Ca2NiCu (space group Amm2); MACE-MPA-0 (machine-learned potential); formation enthalpy: -0.14 eV per atom
barium bismuth bromide Ba2BiBr (space group No. 12); r²SCAN; atomic volume: 43.7 Å³/atom
ordered ZnIn1.5Al0.5O4 (space group No. 166); HSE06; computed smallest direct gap: 3.337 eV
Ti2W2C3 (space group Imm2); r2SCAN+D3(BJ)-ATM+SOC; atomic volume: 11.2 Å³/atom
Ca3SiO5 (space group P-43m); GGA-PBEsol (remark: without LO-TO splitting); maximum zone-center phonon frequency (no LO-TO splitting): 910 cm^-1
intermetallic Ir3Li (space group No. 123); GGA-PBEsol; bulk elastic modulus: 121 GPa
intermetallic BaMg2Au2 (space group No. 139); BEEF-vdW; formation enthalpy: -0.63 eV per atom
Mg2Zn4Se4STe (space group P1); r²SCAN; atomic volume: 24.3 Å³/atom
Zn2HgS2Te (space group No. 156); GGA-PBEsol; bulk elastic modulus: 60 GPa
In5As2Sb3 (space group R3m); LDA; atomic volume: 31.3 Å³/atom
Cd2ScGe (space group P4/mmm); HSE06; C33: 87.49 GPa; C44: 31.71 GPa; Poisson's ratio (Voigt–Reuss–Hill average): 0.295; longitudinal wave velocity of the polycrystalline aggregate: 4.073 km s⁻¹; aggregate shear-wave velocity VS: 2.196 km s⁻¹; Debye characteristic temperature from elastic data: 267.9 K
titanium vanadium aluminum carbide Ti3V3Al2C4 (space group No. 164); HSE06; formation enthalpy: -0.79 eV per atom
BSeF (space group No. 38); rVV10; bulk elastic modulus: 20 GPa
CdSn4SeTe4 (space group No. 160), in the unit cell of Sn4GeSeTe4; GGA-PBEsol; electronic density of states near the Fermi level (within about 0.2 eV): 0.105 states/eV per atom
Mo2HfSiC4 (space group No. 156); HSE06; formation enthalpy: 0.11 eV per atom
Y2ZrP3 (space group Fmmm); GGA-PBEsol (remark: doubtful: it relaxed to a cell whose proportions differ from the given one's by over 8%); electronic density of states near the Fermi level (within about 0.4 eV): 0.274 states/eV per atom
rock-salt RbI (space group Fm-3m); r²SCAN; bulk elastic modulus: 11 GPa [experiment: bulk modulus 10.5 GPa (NaCl structure, 298 K, adiabatic)]
intermetallic MgRhPdZn (space group No. 216); rSCAN; atomic volume: 14.3 Å³/atom
gallium niobium oxide GaNbO4 (space group No. 216); BLYP (remark: without LO-TO splitting); maximum zone-center phonon frequency (no LO-TO splitting): 972 cm^-1
D03-ordered AlFe3, ε_biax = +1.2% in the (111) plane; PET-OMat-S (machine-learned potential); lowest Γ-point phonon frequency excluding acoustic modes (imaginary reported as negative): 188.3 cm^-1
KLi2P (space group Pmmn); GGA-PBEsol; atomic volume: 21.2 Å³/atom
indium telluride InTe (space group No. 160), ε_biax = -1.5% in the (0001) plane; LDA; E(ε) − E(0): 3.266 meV/atom; average in-plane normal stress (+ tensile, − compressive): -1.050 GPa
PdSrSiGe2 (space group No. 42); HSE12+SOC; electronic density of states near the Fermi level (within about 0.4 eV): 0.286 states/eV per atom
ordered In0.8Ga0.2P0.2Sb0.8 (space group No. 160); HSE06; atomic volume: 31.9 Å³/atom